{"compound": "reaction Ru(cymene)(tmm)* → Ru(CH2C(CH)CH2)(cymene)* + H* on Ru(0001) precovered with 7.5 O per nm²", "system": "1.59 nm² cell, cymene: p-cymene, tmm: trimethylenemethane", "method": "rev-vdW-DF2", "remark": "this method missed its lab check on clean surfaces' barriers; the clean surface's value is doubtful", "energy of the transition state less that on the clean surface, both relative to the gas [eV]": 0.18}
{"compound": "beta-Ga2O3", "space_group": "C2/m", "system": "Li on the Ga site, charge -2, at a 6-fold site of Ga, Cs symmetry, atom: the defect's Li, with 6 O as neighbours", "method": "r2SCAN", "on-site force constant (stiffest axis, with all other atoms held) [eV/Å²]": 4.80, "on-site force constant (middle axis, with all other atoms held) [eV/Å²]": 4.14, "on-site force constant (softest axis, with all other atoms held) [eV/Å²]": 2.87}
{"compound": "bixbyite In2O3", "system": "vacancy on the In sublattice complexed with Zr on the In site, charge -1, spin 1/2, on the In site with 6 O at a mean 2.18 Å and the In site with 6 O at a mean 2.19 Å, about C1 symmetry, nucleus: In with 6 O at 2.12 to 2.22 Å, 2.16 Å from the atom with the most spin", "method": "r2SCAN on HSE06 geometries", "remark": "this charge is never the stable one; the isotropic part lacks core polarization", "isotropic ¹¹⁵In hyperfine coupling a [MHz]": -127, "axial ¹¹⁵In hyperfine coupling b (A∥ = a + 2b) [MHz]": -2.20}
{"compound": "amorphous In-Ga-Zn oxide (In:Ga:Zn = 1:1:4)", "system": "Zn atom (neighbours O at 2.01, 2.05 and 2.13 Å; H at 1.64 Å; nearest metal Zn at 2.79 Å; 1.64 Å from the defect) at an O vacancy with one H 2.3 Å away (charge 0; as H on metal; the missing O was bonded to 1 In and 3 Zn; the metals nearest to the vacant site are Zn at 1.7 Å, Zn at 1.8 Å, Zn at 1.8 Å, In at 2.3 Å and Ga at 3.6 Å)", "method": "r2SCAN", "remark": "a learned potential made the glass; it may ionize in a larger cell; this form is never the stable one in HSE06", "net s spin on the atom (in its PAW sphere) [electrons]": -0.005, "net p spin on the atom (in its PAW sphere) [electrons]": 0.006, "net d spin on the atom (in its PAW sphere) [electrons]": 0.019}
{"compound": "C", "space_group": "Fd-3m", "system": "Sn on C's site next to interstitial H, in its lowest form at each charge", "method": "DD-r2SCAN", "remark": "the pair may not be bound", "transition level above valence band (+1/0) [eV]": 2.85, "pressure coefficient of the transition level's height above the valence band (+1/0) [meV/GPa]": 16, "pressure coefficient of the transition level's depth below the conduction band (+1/0) [meV/GPa]": -10}
{"compound": "amorphous In-Ga oxide (In:Ga = 3:1)", "system": "In atom (bonded to 5 O; to 6 O without the defect; 2.77 Å from the defect) at an O vacancy holding one H (charge +1; as H on metal; the missing O was bonded to 3 In and 1 Ga; nearest metals Ga at 1.8 Å, In at 2.2 Å, In at 2.3 Å, In at 2.8 Å and Ga at 3.4 Å)", "method": "r2SCAN", "remark": "such values missed their lab check, which had only other elements; a learned potential made the glass", "quadrupole coupling C_Q of ¹¹⁵In [MHz]": -190, "field-gradient asymmetry η": 0.35}
{"compound": "amorphous gallium-zinc oxide (1:1 Ga:Zn)", "system": "Ga atom (with a share of the trapped electrons; neighbours O at 1.84, 1.97 and 1.98 Å; nearest metal Zn at 2.65 Å; 1.62 Å from the defect) at an O vacancy (charge 0; the missing O was bonded to 1 Ga and 3 Zn; nearest metals Zn at 1.6 Å, Ga at 1.6 Å, Zn at 1.8 Å, Ga at 3.0 Å and Zn at 3.0 Å)", "method": "r2SCAN", "remark": "not checked against measurements; a learned potential made the glass; with the core hole its sign may differ", "initial-state Ga 1s binding-energy shift (relative to its element's mean in the defect-free film) [eV]": 0.32, "initial-state Ga 1s binding-energy shift (relative to the same atom without the defect) [eV]": 0.10}
{"compound": "isolated neutral Ta–Hg atom pair", "system": "classical trajectories on the repulsive branch of the lowest potential curve found, Hg impinging on stationary Ta, laboratory impact energy", "method": "scalar-relativistic r2SCAN", "remark": "not checked against measurements", "nuclear stopping cross section (at 211 eV) [eV Å²]": 595, "nuclear stopping cross section (at 633 eV) [eV Å²]": 1180, "nuclear stopping cross section (at 2109 eV) [eV Å²]": 2340, "nuclear stopping cross section (at 6326 eV) [eV Å²]": 4130}
{"compound": "IrO2(100)(O-terminated)/ZrO2(001)/IrO2(100)(O-terminated) supercell in short circuit, with ZrO2 in the monoclinic P21/c phase", "system": "8 cation planes thick, clamped to the polar phase's lattice, twofold axis a along the polar phase's long axis, rutile IrO2 strained to fit the film, single domain", "method": "TASK on r2SCAN+rVV10 geometries", "remark": "not checked against measurements; an electrode reconstructed", "out-of-plane electric field in the film (magnitude) [MV/cm]": 0.0}
{"compound": "wurtzite GaN", "system": "Sc on the Ga site complexed with Mg on the Ga site, charge -1, atom: N with 2 Ga at 1.90 Å, 1 Mg at 2.03 Å and 1 Sc at 2.03 Å, 2.0 Å from the defect", "method": "r2SCAN ΔSCF", "remark": "such values missed their lab check", "core-level N 1s binding-energy shift (relative to the perfect crystal) [eV]": -1.37, "initial-state part of the N 1s shift (relative to the perfect crystal) [eV]": -1.48, "final-state (screening) part of the N 1s shift (relative to the perfect crystal) [eV]": 0.11}
{"compound": "the reaction AlClI2* → AlClI* + I* on Al-terminated NiAl(100)", "method": "rev-vdW-DF2", "remark": "this method puts whole depositions too far uphill", "reaction energy (each species adsorbed separately) [eV]": -0.18}
{"compound": "gaseous CuBr2", "system": "name: copper dibromide", "method": "binary-encounter-Bethe (BEB) theory on Hartree-Fock orbitals with an ωB97M-V threshold", "remark": "not checked against measurements", "total electron-impact ionization cross section at 12 eV [Å²]": 0.392, "total electron-impact ionization cross section at 15 eV [Å²]": 2.21}